Simulation summary

wurtzite gallium nitride in P6_3mc, Os atom occupying a Ga lattice site (Os_Ga), charge +3, spin 1, about C3v symmetry, nucleus: Ga with 4 N at 1.91 to 2.09 Å, 3.24 Å from the atom with the most spin, mean of 3 alike by HSE06 -> quadrupole coupling eQVzz/h of ⁶⁹Ga 46.7 MHz, field-gradient asymmetry η 0.20, net spin on the atom (in its Voronoi cell) 0.014 electrons, net s spin on the atom (in its PAW sphere) 0.002 electrons, net p spin on the atom (in its PAW sphere) 0.011 electrons, net d spin on the atom (in its PAW sphere) 0.003 electrons